First-principles data

r2SCAN+rVV10 gives orthorhombic Cs2Co2PtSe4 [Fmmm] a magnetic moment per atom of 0.0 Bohr magnetons per atom. r2SCAN shifted to the HSE06 gap gives β-CdC2O4 a n(589 nm) at 25° from c of 1.61, a RI at 589 nm (along b) of 1.66 and a principal refractive index at 589 nm (58° from a) of 1.93. r2SCAN + spin-orbit coupling gives monoclinic LiB2PO6 [C2/c] a SOC-induced valence-band spin splitting of 0.00 meV, a spin-splitting parameter α of the valence band of 0.00 eV Å, a spin-splitting energy ΔE (CB) of 0.00 meV and a conduction-band spin-splitting coefficient α of 0.00 eV Å. r2SCAN+U gives tetragonal BaMg30FeO32 [P4/mmm] a formation energy per atom of -2.9 eV atom⁻¹. r²SCAN predicts that tetragonal BaPdInSi2 [I4mm] has a reflectivity at 450 nm of 46 %, a reflectivity at 550 nm of 50 %, a reflectivity at 633 nm of 55 % and a reflectivity at 650 nm of 58 %. r²SCAN gives Y2Rh5CuB2 [P4/mbm] an imaginary dielectric function ε_2 (interband only) at 3 eV of 13 and an imaginary dielectric function ε_2 (interband only) at 5 eV of 10. r²SCAN predicts that tetragonal CsCaHF2 [P4/mmm] has a minimum calcium–fluorine bond distance d_min of 2.26 Å, a minimum calcium–hydrogen bond distance d_min of 2.28 Å and a minimum cesium–hydrogen bond distance d_min of 3.20 Å. HSE predicts that triclinic C7H15ClN2O4 [P1] has a calculated band-gap energy of 6.3 eV. r2SCAN+rVV10 gives CsAgBiCl6 [C2] a V/N of 35 Å³/atom. r²SCAN gives hexagonal Ag2HfF6 [P-62m] a mean net atomic charge of Ag from Bader analysis of 0.82 e, a mean net atomic charge of Hf from Bader analysis of 2.90 e and a mean net atomic charge of F from Bader analysis of -0.76 e. r²SCAN gives orthorhombic CuBSe2 [Pna2_1] a formation energy per atom of -0.2 eV atom⁻¹. r²SCAN predicts that tetragonal Bi2ZnTiO6 [P4mm] has an occupation n_6s per Bi atom of 1.8, an occupied Bi 6s band centre relative to the VBM of -8.91 eV, an occupation n_6p per Bi atom of 1.3, an occupied Bi 6p band centre relative to the VBM of -4.06 eV, an occupation n_3d per Zn atom of 9.9 and an occupied Zn 3d band centre relative to the VBM of -4.67 eV. r²SCAN gives V2IrGa [Immm] a V 3d PDOS at E_F (states/eV/V atom) of 0.58, an Ir 5d PDOS at E_F (states/eV/Ir atom) of 0.33, a Ga 4s PDOS at E_F (states/eV/Ga atom) of 0.027 and a Ga 4p PDOS at E_F (states/eV/Ga atom) of 0.12. r²SCAN predicts that monoclinic RhPdGe2 [P2_1/m] (remark: metallic, and in good metals electrons carry most of the heat) has a Pugh's ductility index (B/G) of 2.64, a longitudinal wave velocity of 4.97 km/s, a shear-wave speed c_s of 2.50 km/s, an average acoustic velocity of 2.80 km/s, a Debye temperature of 334 K and a lower limit of lattice thermal conductivity of 0.89 W/(m·K). r2SCAN+rVV10 gives triclinic C10H16CaCuO10 [P-1] a calculated lowest direct bandgap of 2.51 eV. r2SCAN+rVV10 gives RbLiSnO2 [C2/m] a m*_h,b of 1.7 m_0, a hole effective mass at 11° from the c axis of 2.1 m_0 and a hole effective mass at 11° from the a* axis of 3.7 m_0.